Calculated properties

## excess chlorine atom in a-Ta4N, in one cell, at the highest saddle of the easiest endless path, with nearby atoms Ta 2.30, Ta 2.30, Ta 2.41, Ta 2.51, Ta 2.79, Ta 2.80 Å away, without zero-point energy
DFT-r2SCAN results
remark: not checked against measurements; for H in metallic glasses such barriers are mostly above the measured ones; a learned potential made the glass
Ea for permeation from Cl2(g) per atom: 3.03 eV

## SiC (silicon carbide) in P63mc, no. 186, phosphorus replacing silicon at the carbon-core 90° Shockley partial basal dislocation, 4H polytype, Burgers vector 1/3⟨1-100⟩, line along ⟨11-20⟩, glide plane (0001), core structure: glide set, with the single-period reconstruction, one defect per 12.3 Å of line
DFT-r2SCAN results
remark: not checked against measurements
charge transition level ε(+1/0) at the dislocation core, relative to the bulk VBM: 1.78 eV
charge transition level ε(0/-1) at the dislocation core, relative to the bulk VBM: 1.96 eV